Simulation summary

Within EAM (force field), B2 NiAl in Pm-3m (biaxially strained by +0.75% in the (001) plane) is found to have a softest optical mode frequency at q = 0 (negative if unstable) of 319.5 cm⁻¹.